Formula; Space group; System; Functional; Remark; Result
Zr4SiN2; Cmcm; -; r2SCAN; -; "percent change in lattice parameter a per 1% change in volume 0.35; per cent change in b-axis length for a unit-cell volume change of 1 per cent 0.35; percentage lattice strain Δc/c at 1% volume dilatation 0.30"
Cd3Te2S; P3m1; free holes; r2SCAN + spin-orbit coupling; The undoped crystal's own electrons and holes change the coefficient by 10 μV/K or more up to 10¹⁸ per cm³ at 600 K and up to 10¹⁹ at 900 K, and the second set's often at heavier doping and lower temperature too. Those values, of which some even have their sign reversed, hang on the gap, and on giving electrons and holes the same relaxation time. r2SCAN usually makes a gap too narrow. HSE06 gives these bands a gap of 0.70 eV; "Seebeck coefficient α for a doping density of 1e+18/cm³ at 600 K 248 μV/K; Seebeck coefficient α for a doping density of 1e+19/cm³ at 600 K 286 μV/K; Seebeck coefficient α for a doping density of 1e+20/cm³ at 600 K 116 μV/K; Seebeck coefficient α for a doping density of 1e+21/cm³ at 600 K 64 μV/K"
Ba3NbO6; P1; -; r2SCAN and HSE06; signs depend on the cell's orientation; "piezoelectric modulus d31 1.5 pC/N; piezoelectric modulus d32 -0.1 pC/N; piezoelectric modulus d33 -2.3 pC/N; piezoelectric modulus d34 -3.2 pC/N; piezoelectric modulus d35 2.3 pC/N; piezoelectric modulus d36 1.5 pC/N"
Sb2AsS2; C2/m; As 3d photoelectron line, reference: arsenic, in space group 166; r2SCAN; -; "EB measured from E_VBM 40.89 eV; core-level shift (CLS) -0.81 eV; initial-state shift -0.90 eV; final-state part of the XPS binding energy shift 0.09 eV"
SrV3O7; Pnma; O 1s photoelectron line; HSE06; -; EB measured from E_VBM 528.26 eV
La3SbO7; Cmcm; -; r2SCAN; -; "mean phonon frequency ⟨ω⟩ for La atoms 137 cm⁻¹; mean phonon frequency ⟨ω⟩ for Sb atoms 233 cm⁻¹; mean phonon frequency ⟨ω⟩ for O atoms 382 cm⁻¹"
Y5Ge3; P63/mcm; -; r2SCAN; -; "ħω_p,a 1.6 eV; plasma frequency ωp along c 1.8 eV"
ZnRhF6; P-31c; -; r2SCAN; -; "phonon contribution to the Helmholtz free energy (T = 50 K) 53 meV/atom; phonon contribution to the Helmholtz free energy (T = 100 K) 50 meV/atom; phonon contribution to the Helmholtz free energy (T = 200 K) 39 meV/atom; phonon contribution to the Helmholtz free energy (T = 298 K) 18 meV/atom; phonon contribution to the Helmholtz free energy (T = 600 K) -84 meV/atom; phonon contribution to the Helmholtz free energy (T = 1000 K) -276 meV/atom"
SrCaZnAs2; Cmc21; at 300 K; r2SCAN+rVV10; -; "κph 2.6 W/(m K); kL (no isotope scattering) 2.7 W/(m K); lattice thermal conductivity at a grain size of 100 nm 1.9 W/(m K); phononic thermal diffusivity 1.6 mm²/s; volumetric heat capacity at constant volume 1.60 MJ/(m³ K); heat-capacity-weighted anharmonic phonon linewidth as a percentage of frequency 1.6"
Ca3(BO3)P; P63/mmc; free holes; r2SCAN + spin-orbit coupling; -; "maximum S²σ/τ at 300 K 40 ×10¹⁰ W/(m K² s); maximum S²σ/τ at 600 K 58 ×10¹⁰ W/(m K² s); maximum S²σ/τ at 900 K 67 ×10¹⁰ W/(m K² s)"
CdSnAsP; Cc; -; r2SCAN+rVV10 and r2SCAN; signs depend on the cell's orientation; "piezoelectric modulus d11 -0.4 pC/N; piezoelectric modulus d12 0.0 pC/N; piezoelectric modulus d13 0.0 pC/N; piezoelectric modulus d15 -2.3 pC/N; piezoelectric modulus d24 2.5 pC/N; piezoelectric modulus d26 1.9 pC/N"
YRhF6; R-3; -; r2SCAN; -; "highest lattice vibrational frequency 631 cm⁻¹; highest zone-centre LO frequency 631 cm⁻¹; mean phonon frequency 284 cm⁻¹; Debye temperature from the mean phonon frequency 544 K; largest phonon band gap 147 cm⁻¹; vibrational energy at 0 K 52.8 meV/atom"